Simulation summary

| Formula | Space group | System | Theory | Remark | Surface energy [J/m2] |
|---|---|---|---|---|---|
| Ta2Si | I4/mcm | (101) surface, 3.9 Å film | DFT-PBE | - | 2.4 |
| (010)-oriented monoclinic GeSeSnTe surface | Cm | thickness t = 10.4 Å | DFT-PBEsol | - | 0.3 |
| Th | Fm-3m | (110) surface, 10.5 Å film | DFT-PBEsol | - | 1.5 |
| (110)-oriented Heusler Ag₂InLi surface | - | thickness t = 9.4 Å | DFT-PBEsol | doubtful: it includes the strain energy of another functional's geometry | 0.8 |
| (112̄0)-oriented rhombohedral CHf₂N surface | R3̄m | thickness t = 4.8 Å | DFT-PBEsol | - | 3.6 |
| (010)-oriented monoclinic Al₃Ga₂NP₄ surface | Cm | thickness t = 5.6 Å | DFT-PBEsol | - | 1.0 |
| (101̄0)-oriented trigonal N₃Sc₂Y surface | P3̄m1 | thickness t = 5.6 Å | DFT-PBE | doubtful: it includes the strain energy of another functional's geometry | 3.0 |
| (110)-oriented half-Heusler MgPtSb surface | - | thickness t = 6.7 Å | DFT-PBEsol | doubtful: it includes the strain energy of another functional's geometry | 1.1 |
| (110)-oriented tetragonal HfN₂Zr surface | P4/mmm | thickness t = 4.5 Å | DFT-PBE | doubtful: it includes the strain energy of another functional's geometry | 1.4 |
| (001)-oriented monoclinic C₂N₅Ti₇ surface | C2/m | thickness t = 13.2 Å | RPBE | - | 2.0 |
| (110)-oriented cubic AlLi₂Pd surface | F4̄3m | thickness t = 10.8 Å | PET-OMat-S (machine-learned potential) | - | 0.9 |
| (110)-oriented tetragonal Cd₂SSe surface | P4/mmm | thickness t = 8.3 Å | WC | doubtful: it includes the strain energy of another functional's geometry | 0.3 |
| (100)-oriented monoclinic Al₄Cu₃ surface | C2/m | thickness t = 4.3 Å | MACE-MPA-0 (machine-learned potential) | - | 1.0 |
| TiRuO4 | I41md | (110) surface, 6.9 Å film | PW91 | doubtful: it includes the strain energy of another functional's geometry | 1.3 |
| (110)-oriented monoclinic FeNiS₄ surface | P2/m | thickness t = 8.1 Å | MACE-MPA-0 (machine-learned potential) | - | 0.3 |
| (001)-oriented orthorhombic AgAs₂ surface | Pnnm | thickness t = 11.3 Å | DFT-PBEsol | doubtful: it includes the strain energy of another functional's geometry | 0.8 |
| (110)-oriented L10 NiPt surface | - | thickness t = 9.6 Å | EAM (force field) | - | 2.5 |
| (001)-oriented beta-zirconium monosilicide surface | - | thickness t = 17.0 Å | DFT-PBE | - | 1.8 |
| (112̄0)-oriented rhombohedral Cd₅S₃SeTe surface | R3m | thickness t = 8.5 Å | DFT-PBEsol | - | 0.3 |
| (010)-oriented orthorhombic magnesium silicon nitride surface | - | thickness t = 6.5 Å | DFT-PBEsol | - | 2.1 |
| Ga2AlAs3 | I-4m2 | (100) surface, 6.1 Å film | PET-MAD-S 1.6 (machine-learned potential) | - | 0.8 |
| (112̄0)-oriented trigonal C₂SiTa surface | P3m1 | thickness t = 9.7 Å | DFT-PBE | - | 1.8 |
| (100)-oriented monoclinic palladium diphosphide surface | C2/c | thickness t = 5.9 Å | DFT-PBE | - | 0.8 |
| (112̄0)-oriented rhombohedral PbSnTe₂ surface | R3̄m | thickness t = 9.0 Å | DFT-PBE | doubtful: it includes the strain energy of another functional's geometry | 0.2 |
| wurtzite AlN | P63mc | (10-10) surface, 10.8 Å film | MACE-MPA-0 (machine-learned potential) | - | 2.0 |
| SrZrO3 | Pnma | (001) surface, 8.7 Å film | rigid-ion Morse (force field) | - | 1.9 |
| (112̄0)-oriented rhombohedral CNNbTa surface | R3m | thickness t = 7.8 Å | MACE-MPA-0 (machine-learned potential) | - | 2.2 |
| (112̄0)-oriented rhombohedral COV₂ surface | R3̄m | thickness t = 5.8 Å | SevenNet-l3i5 (machine-learned potential) | - | 2.2 |
| (112̄0)-oriented rhombohedral AlInN₂ surface | R3̄m | thickness t = 9.2 Å | DFT-PBE | - | 1.6 |
| (100)-oriented orthorhombic Ge₂NiPt surface | Pmn2₁ | thickness t = 3.7 Å | DFT-PBE | - | 0.9 |
| Ni3Sn4 | C2/m | (001) surface, 10.0 Å film | DFT-PBEsol | - | 1.1 |
| (100)-oriented monoclinic Al₂N₅Sc₃ surface | C2/m | thickness t = 8.8 Å | DFT-PBEsol | - | 3.1 |